Crystal, Case, Functional, Remark, Result
clean Ru(0001) surface, "Co atom (bonded to 10 C) of intact adsorbed CoCp2, coverage 0.99 × 10¹⁴ cm⁻²", r²SCAN+rVV10, may be in another magnetic state, shortest bond length Co-C 2.09 Å; longest bond length Co-C 2.14 Å; height above the adsorbate-free surface's top heavy atom 4.0 Å
clean Ir(111) surface, "Co atom (bonded to 6 C, and to 3 Ir of the surface) of intact adsorbed CoCp2, coverage 0.98 × 10¹⁴ cm⁻²", r²SCAN+rVV10, "partly dissociated, with a bond stretched by over 18%; may be in another magnetic state", shortest bond length Co-C 2.02 Å; longest bond length Co-C 2.22 Å; shortest bond length Co-Ir (to the surface) 2.39 Å; longest bond length Co-Ir (to the surface) 2.89 Å; height above the adsorbate-free surface's top heavy atom 2.1 Å